DFT results

GeAsS₃F (space group No. 12) / HSE06+D3 / atomic volume 22.1 A^3/atom
AgCsSiTe₃ (space group No. 63) / HSEsol / atomic volume 37.9 A^3/atom
Sn₁₂GdSr₂RbO₁₆ (space group No. 143) / HSE06 hybrid DFT / theoretical band gap 2.50 eV
Al₂IrLi (space group No. 225) / r²SCAN+rVV10 / incompressibility 150 GPa
Rh2TlAs2 (space group I4/mmm) / DFT (PBEsol) / shear elastic modulus 27 GPa / Young modulus 70 GPa
Ni19FeO20 (space group P-1) / r²SCAN+U / theoretical density 6.73 g/cm^3 / formation energy ΔE_cp relative to the most competing phases 9 meV per atom
ordered GeTe₀.₄S₁.₆ (space group No. 82), (110) face / r2SCAN meta-GGA / surface energy σ 0.35 J/m2
Sb₄Te (space group No. 12) / r²SCAN+D4 / theoretical density 6.38 g/cm^3 / formation energy ΔE_cp relative to the most competing phases 38 meV per atom / total DOS at the Fermi energy 0.13 per eV per atom